Simulation summary

Crystal; System; Functional; Remark; Transition level ε(2-/0) measured down from the CBM [eV]; Transition level ε(2-/-) measured down from the CBM [eV]
interstitial molecular O2 in amorphous InGaZnO4; at a site next to a void, relaxing in charge state 0 to triplet O2 with one O–In bond of 2.62 Å and the other O not bonded to any metal; hybrid DFT (HSE06); "a learned potential made the glass; not checked against measurements, and a related check on crystals missed; one site in one model; includes a lasting rearrangement of the glass"; 0.69; 0.73